{"formula": "aqueous conversion of [B(C2H4NO2)(OH)2] (tetrahedral, singlet, ligand bound by 1 amine N and 1 carboxyl O) to [B(C2H5NO2)(OH)3] (tetrahedral, singlet, ligand bound by 1 carboxyl O, protonated at amine N)", "case": "balanced by liquid water; ligand, in any protonation state: glycinate", "xc": "r2SCAN-D4/SMD//B3LYP-D4 with no outer waters", "remark": "not checked against measurements", "standard Gibbs energy change (ΔG°, 25 °C) [kJ/mol]": 18.4}
{"formula": "aqueous conversion of [FeCl4]⁻ (tetrahedral, sextet) to [FeCl4(H2O)]⁻ (trigonal bipyramidal, sextet)", "case": "water gained or lost referenced to the liquid", "xc": "ωB97M-V/SMD//B3LYP-D4 with no outer waters", "remark": "not checked against measurements", "standard Gibbs energy change (ΔG°, 25 °C) [kJ/mol]": 24.3}
{"formula": "the aqueous conversion of [VO2(H3PO4)(H2O)3]⁺ (distorted octahedral, singlet, ligand bound by 1 phosphoryl O, protonated at phosphoryl O ×3) to [VO(H2PO4)(OH)(H2O)3]⁺ (octahedral, singlet, ligand bound by 1 phosphoryl O, protonated at phosphoryl O ×2)", "case": "balanced by liquid water; ligand, in any protonation state: phosphate", "xc": "PBE0-D3(BJ)/SMD//B3LYP-D4 with no outer waters", "remark": "not checked against measurements", "standard Gibbs energy change (ΔG°, 25 °C) [kJ/mol]": 2.8}
{"formula": "aqueous conversion of [LaF3(OH)(H2O)3]⁻ (distorted capped trigonal prismatic, singlet) to [LaF3(OH)(H2O)]⁻ (trigonal bipyramidal, singlet)", "case": "water gained or lost referenced to the liquid", "xc": "r2SCAN-D4/SMD//B3LYP-D4 with no outer waters", "remark": "not checked against measurements", "standard Gibbs energy change (ΔG°, 25 °C) [kJ/mol]": -5.6}
{"formula": "aqueous conversion of [InCl2(H2O)4]⁺ (octahedral, singlet) to [InCl2(H2O)5]⁺ (pentagonal bipyramidal, singlet)", "case": "water gained or lost referenced to the liquid", "xc": "ωB97M-V/SMD//B3LYP-D4 with 12 explicit outer waters and a learned potential's vibrations", "remark": "not checked against measurements; unsure by about 10 kJ/mol", "standard Gibbs energy change (ΔG°, 25 °C) [kJ/mol]": 36.0}
{"formula": "aqueous conversion of [MoO2Cl2(OH)(H2O)]⁻ (distorted octahedral, singlet) to [MoO2Cl2(OH)]⁻ (square pyramidal, singlet)", "case": "water gained or lost referenced to the liquid", "xc": "r2SCAN-D4/SMD//B3LYP-D4 with no outer waters", "remark": "not checked against measurements", "standard Gibbs energy change (ΔG°, 25 °C) [kJ/mol]": 0.7}
{"formula": "aqueous conversion of [Hf(O2)(OH)4(H2O)]²⁻ (distorted pentagonal bipyramidal, singlet, ligand bound by 2 O) to [Hf(O2)(OH)4]²⁻ (trigonal prismatic, singlet, ligand bound by 2 O)", "case": "balanced by liquid water; ligand, in any protonation state: peroxide", "xc": "PBE0-D3(BJ)/SMD//B3LYP-D4 with no outer waters", "remark": "not checked against measurements", "standard Gibbs energy change (ΔG°, 25 °C) [kJ/mol]": -12.3}
{"formula": "the aqueous conversion of [Co(C2H2O2S)(H2O)4] (octahedral, quartet, ligand bound by 1 carboxyl O and 1 thiol S) to [Co(C2H2O2S)(H2O)5] (octahedral, quartet, ligand bound by 1 thiol S)", "case": "balanced by liquid water; ligand, in any protonation state: thioglycolate", "xc": "ωB97M-V/SMD//B3LYP-D4 with no outer waters", "remark": "not checked against measurements", "standard Gibbs energy change (ΔG°, 25 °C) [kJ/mol]": 32.8}